Within ωB97X-D3(BJ), gaseous AlH(NEt2) (name: (diethylamido)hydridoaluminium) is found to have a center–ligand internuclear distance R(Al–H) of 1.610 Å, an aluminum–nitrogen distance of 1.788 Å and a H–Al–N interatomic angle of 113 deg.
The (Al_Y–V_Y) defect complex in cubic Y2O3 (charge -3, C1 symmetry, local vibrational mode: the highest of 2 found about its light atoms, mainly a stretch of O-Al) was studied in RPBE at r2SCAN's lattice (remark: its lab check passed, but had no case like this), where its harmonic vibrational wavenumber equals 724 cm⁻¹.
Within rev-vdW-DF2, the band of the Si-Cl stretch of Cl bonded to Si (one mode per cell) at the reacting site after the step SiH2Cl2(g) → SiH2Cl* + Cl* (at two bonded surface atoms (bare Ge and bare Ge)) on (110)-oriented silicon with hydrogen surface termination outside the reaction site (1.3 nm² cell) (remark: not checked against measurements; the product may have lower forms) is found to have an out-of-plane IR intensity per cell of 26 km/mol.
Within r2SCAN + dilute-defect thermodynamics with r2SCAN vibrations, the point defect Cu_Al in Al2Cu (No. 140) (remark: not checked against measurements) is found to have a log10 of the equilibrium defect site fraction (per lattice site) at 400 °C, on-stoichiometry of -4.7, a log10 of the equilibrium defect site fraction (per lattice site) at 400 °C, 0.2 at.% Al excess of -6.8 and a log10 of the equilibrium defect site fraction (per lattice site) at 400 °C, 0.2 at.% Cu excess of -2.7.
Within PBE0-D3(BJ) on r2SCAN+rVV10 geometries, the reaction Si-O + H2O → Si-OH + H-O of one molecule with one Si-O bond in ZrSiO4 with an amorphous structure (at one 1.58 Å bond picked as typical, with the attacked Si bonded to 4 O, and the leaving O to 1 Si and 1 Zr at an angle of 140° to the bond) (remark: barely checked against measurements; a learned potential made the glass; other bonds change too; probably about 0.2 eV too low, to judge by coupled cluster on molecules; the search is unsure in glasses with a metal; includes the molecule's move from another atom, where it may react more easily; the attacked bond doesn't fully break) is found to have a reaction barrier measured from the molecule's most stable state beside the bond of 2.19 eV.
Within PBE0-D3(BJ)//ωB97X-D3(BJ), GeH2(AsH3)(g) dissociating to GeH2(g) and AsH3(g) (remark: not checked against measurements) is found to have a bond dissociation energy D_0 of 0.80 eV.
Within r2SCAN+rVV10, the reaction [C4H7O2]* + Ru(EtCp)2 → EtCp* + [C4H7O2]Ru(EtCp)* (Ru(EtCp)2 = bis(ethylcyclopentadienyl)ruthenium) at a full inhibitor layer of butanoic acid (bound by nPrCOOH → C4H7O2* + ½ H2; 6.3 per nm²), less one molecule per cell, on bare Ru(0001) (1.57 nm² cell) (remark: not checked against measurements; from a constrained structure, not a true saddle) is found to have an E_TS − E(separated reactants) of 6.86 eV and a surface reaction barrier starting from the adsorbed state of 7.38 eV.
wurtzite AlN alloyed with Be at 8.33% of the metal sites and O at 8.33% of the non-metal sites (stress-free, one quasi-random Al44Be4N44O4 cell, single domain) was studied in r2SCAN (remark: not checked against measurements), where its second-order elastic constant C11 equals 368 GPa, its second-order elastic constant C12 equals 119 GPa, its second-order elastic constant C13 equals 97 GPa, its second-order elastic constant C33 equals 373 GPa and its second-order elastic constant C44 equals 118 GPa.
Within PBE0-D3(BJ), gaseous GeF4(PH3) is found to have a coordination bond length Ge-F, central atom to ligand of 1.711 Å, a coordination bond length Ge-P, central atom to ligand of 2.717 Å, an intrinsic atomic orbital charge on the central Ge of 1.89 e and a central-atom Ge charge from Bader charge analysis of 2.66 e.
Within rev-vdW-DF2//r2SCAN+rVV10, the reaction SiH3Me → SiH2Me* + H* (SiH3Me = methylsilane) on amorphous HfO2 with 6.7×10¹⁴ OH/cm² (1.19 nm² cell) (remark: not checked against measurements; one patch of a glass that a learned potential made; the product is barely a minimum) is found to have a reaction energy from the separated reactants to the adsorbed products of 0.45 eV.
Within r2SCAN, molybdenum-doped P6₃mc ZnO with 2.08% substitution on the zinc sublattice (8.8×10²⁰ dopant atoms/cm³) (periodic array of neutral dopants, at the undoped r2SCAN lattice, no spin-orbit coupling) (remark: the same calculation in HSE06 missed its lab check) is found to have a computed change in E_g on adding as many electrons to the undoped host in jellium of -0.037 eV, an increase in the optical gap ΔE_g,opt (undoped host, equal electron density in jellium) of 1.621 eV, an electron effective mass from the plasma frequency (undoped host in jellium, same n) of 0.522 m₀ and an unscreened free-carrier plasma energy of the undoped crystal with as many electrons and a uniform neutralising background of 2.16 eV.
Within ωB97M-V/SMD//B3LYP-D4, the aqueous Ge–Te oxidation reaction between Br2 and the GeH2(OH)–TeGeH3 molecular cluster model of GeTe (3 further explicit waters, etchant at 1 mol/L, multistep oxidation) (remark: this method missed its lab check; the change with temperature is unreliable; rough, as its top isn't a saddle) is found to have a Gibbs free energy of activation ΔG‡ at 80 °C for the greatest climb from the reactants or any previously reached minimum of 53.7 kJ/mol and a log10 of the Eyring rate constant per bond (s⁻¹) at 80 °C and 1 M etchant of 4.9.
gaseous SnFI2 (name: fluorodiiodotin) was studied in ωB97X-D3(BJ), where its Hirshfeld charge q(Sn) equals 0.44 e, its Hirshfeld charge q(F) equals -0.30 e, its net charge on each I atom from Hirshfeld population analysis equals -0.07 e, its integrated spin density on the Sn atom (Hirshfeld partitioning) equals 0.51, its integrated spin density on the F atom (Hirshfeld partitioning) equals 0.06 and its Hirshfeld spin population on each I atom equals 0.21.
Within rev-vdW-DF2, the WOCl4* + SiH3* → WOCl3* + SiH3Cl* step on the (112) surface of tetragonal WSi2 with Si termination (remark: this method missed its lab check; further bonds break past the saddle) is found to have an activation barrier with respect to the separately adsorbed reactants of 1.14 eV.
Within r2SCAN+rVV10, an unsupported (210) nanosheet comprising 8 cationic layers of antipolar Pbca-ZrO2 (indexed on a 10.1 × 5.3 × 5.1 Å cell, bare) (remark: not checked against measurements; the k-mesh can miss a band edge) is found to have an average bulk-based EA of the two surfaces of 1.90 eV.
Within ωB97M-V//ωB97X-D3(BJ), the gas-phase dissociative electron attachment e⁻ + InMe2(nPr) → InMe(nPr)⁻ + CH3 (remark: not checked against measurements) is found to have a 0 K thermochemical threshold energy of 1.50 eV.
Within LAK on r2SCAN geometries, an O atom (of a hydroxyl; neighbours In at 2.04 Å (which has 5 O), In at 2.16 Å (6 O); H at 0.984 Å; 0.98 Å from the defect) at interstitial H (charge -1; as a hydroxyl; nearest metals In at 2.6 Å, In at 2.7 Å, In at 2.9 Å, In at 2.9 Å and Ga at 3.2 Å) in amorphous In-Ga-Zn oxide (In:Ga:Zn = 3:2:1) (remark: such values missed their lab check; a learned potential made the glass; it may ionize in a larger cell; metals trap two of the electrons, and in HSE06 such forms are almost never as stable as charge +1; the sign means little, as η is near 1) is found to have a C_Q(¹⁷O) of 5.76 MHz and an EFG asymmetry parameter η of 0.94.
The point defect N_Se in 2H-WSe2 was studied in DD-RSH-CAM (remark: may be too deep; this method missed its lab check), where its (−/0) acceptor level above the valence band equals 0.49 eV and its (−/0) acceptor level below the conduction band equals 1.02 eV.
Within ωB97M-V//ωB97X-D3(BJ), the gas-phase dissociative ionization e⁻ + CoO → Co⁺ + O + 2 e⁻ (remark: not checked against measurements; unsure, as CCSD(T) disagrees) is found to have a 0 K thermochemical threshold energy of 11.31 eV.
The reaction C4H9S* → C4H9* + S* at a full inhibitor layer of butanethiol (bound by BuSH → C4H9S* + ½ H2; 5.9 per nm²) on Mo (110), bare (1.54 nm² cell) was studied in transition-state theory on optB88-vdW//r2SCAN+rVV10 (remark: r2SCAN+rVV10 missed its lab check on layers' densities and losses; a structure isn't fully relaxed; the products may lie far above their lowest places), where its log10 of the backward rate constant (s⁻¹) at 250 °C equals 6.7.
Within binary-encounter-Bethe (BEB) theory on Hartree-Fock orbitals with an ωB97M-V threshold, gaseous PtF4 (name: platinum tetrafluoride) (remark: not checked against measurements; Hartree-Fock's electronic state may differ from DFT's) is found to have an electron collisional ionisation rate coefficient in a Maxwellian plasma with kT_e = 2 eV of 1e-17 m³/s, an electron collisional ionisation rate coefficient in a Maxwellian plasma with kT_e = 3 eV of 2e-16 m³/s, an electron collisional ionisation rate coefficient in a Maxwellian plasma with kT_e = 5 eV of 2.7e-15 m³/s and an electron collisional ionisation rate coefficient in a Maxwellian plasma with kT_e = 10 eV of 2.6e-14 m³/s.
polar orthorhombic (Pca21) HfO2 with Lu on 3.12% of the cation sites and Ta on 3.12% of the cation sites (stress-free, one quasi-random Hf30LuTaO64 cell) was studied in LDA (remark: not checked against measurements), where its average high-frequency dielectric constant ε_∞ equals 5.18.
An In atom (bonded to 6 O at 2.07 to 2.44 Å) in amorphous oxide with a metal composition of In:Ga:Zn = 2:1:2 (defect-free, quenched sample 1) was studied in LAK on r2SCAN geometries (remark: such values missed their lab check, which had only other elements; a learned potential made the glass), where its C_Q (e²qQ/h) of ¹¹⁵In equals -232 MHz.
Within harmonic transition-state theory on rev-vdW-DF2, the reaction (MeCp)* → cyclo[C(CH2)CHCHCHCH]* + H* on Al/Sc-terminated Al3Sc(111) (remark: this method missed its lab check on barriers) is found to have a log10 of the forward rate coefficient in s⁻¹ at 200 °C of 0.5, a log10 of the forward rate coefficient in s⁻¹ at 300 °C of 2.6, a log10 of the forward rate coefficient in s⁻¹ at 400 °C of 4.2 and a log₁₀(k_−1/s⁻¹), reverse step, per site with θ = 1 for each reacting adsorbate, T = 300 °C of 2.8.